{"compound": "As2 Ge4 Ni1", "space_group": "Pnma", "system": "(001) face, spin-paired calculation", "method": "r2SCAN meta-GGA", "surface energy [J m-2]": 0.55}
{"compound": "Ba2 O16 Te7", "space_group": "C2", "system": "(10-1) face", "method": "r2SCAN meta-GGA", "surface energy [J m-2]": 0.29}
{"compound": "Ca1 Ga1 N3 Ti1", "space_group": "Cc", "system": "(010) face", "method": "r2SCAN meta-GGA", "surface energy [J m-2]": 1.51}
{"compound": "Li2HfPt2Au", "space_group": "P4/mmm", "system": "(110) surface", "method": "r2SCAN meta-GGA", "surface energy [J m-2]": 1.19}
{"compound": "Ac2S3 (actinium sesquisulfide)", "space_group": "R-3c", "system": "(10-14) face", "method": "r2SCAN meta-GGA", "remark": "perhaps lowered by a distortion", "surface energy [J m-2]": 0.57}
{"compound": "Ag2Mg2CdTe4", "space_group": "P-3m1", "system": "(10-13) surface", "method": "r²SCAN+rVV10", "surface energy [J m-2]": 0.45}
{"compound": "Al1 La1 O6 Si1 Sr1", "space_group": "F-43m", "system": "(211) face", "method": "r2SCAN meta-GGA", "surface energy [J m-2]": 1.30}
{"compound": "As1 P5 Ru6 Ti6", "space_group": "P-62m", "system": "(10-11) face", "method": "r²SCAN+rVV10", "surface energy [J m-2]": 2.11}
{"compound": "Gd1 O3 Ta1", "space_group": "Amm2", "system": "(010) face", "method": "r2SCAN meta-GGA", "remark": "may be polar", "surface energy [J m-2]": 1.80}
{"compound": "In1 Sb1 Se2 Te1", "space_group": "R3m", "system": "(01-18) face", "method": "r2SCAN meta-GGA", "surface energy [J m-2]": 0.23}
{"compound": "Ga2 Hf1 S4", "space_group": "P3m1", "system": "(11-20) face", "method": "r²SCAN+rVV10", "surface energy [J m-2]": 1.01}
{"compound": "Sb1 Te5", "space_group": "P2/m", "system": "(10-2) face", "method": "r²SCAN+rVV10", "surface energy [J m-2]": 0.32}
{"compound": "Pb4Sn2Ta2O13", "space_group": "C2221", "system": "(111) surface", "method": "r2SCAN meta-GGA", "surface energy [J m-2]": 0.95}
{"compound": "Bi2Ti2O7 (bismuth pyrotitanate)", "space_group": "P32", "system": "(2-1-11) face", "method": "r2SCAN meta-GGA", "surface energy [J m-2]": 0.84}
{"compound": "chalcopyrite zinc silicon diphosphide", "system": "(101) face", "method": "r2SCAN meta-GGA", "surface energy [J m-2]": 1.14}
{"compound": "ordered FeSe1.5S0.5", "space_group": "P21", "system": "(11-2) face, spin-paired calculation", "method": "r²SCAN+rVV10", "remark": "may be polar", "surface energy [J m-2]": 1.38}
{"compound": "δ-tantalum(III) nitride", "system": "(100) face", "method": "r2SCAN meta-GGA", "surface energy [J m-2]": 1.18}
{"compound": "Mo1 Ta1", "space_group": "Imma", "system": "(110) face", "method": "r2SCAN meta-GGA", "surface energy [J m-2]": 3.20}
{"compound": "Co1 Ni1 Si4", "space_group": "P4/mmm", "system": "(101) face, spin-paired calculation", "method": "r2SCAN meta-GGA", "surface energy [J m-2]": 1.48}
{"compound": "Bi2NiO4", "space_group": "P4/ncc", "system": "(102) surface, no spin", "method": "r²SCAN+U", "surface energy [J m-2]": 0.68}
{"compound": "SnSe", "space_group": "Ama2", "system": "(010) surface", "method": "r2SCAN meta-GGA", "surface energy [J m-2]": 0.10}
{"compound": "Os1 Ru3 Si4", "space_group": "Im-3m", "system": "(321) face", "method": "r2SCAN meta-GGA", "surface energy [J m-2]": 2.04}
{"compound": "Pd2 Rh1 Se4", "space_group": "R-3m", "system": "(0001) face", "method": "r²SCAN+rVV10", "surface energy [J m-2]": 0.40}
{"compound": "As1 Rb3 Te3", "space_group": "C2/c", "system": "(20-1) face", "method": "r²SCAN+rVV10", "surface energy [J m-2]": 0.28}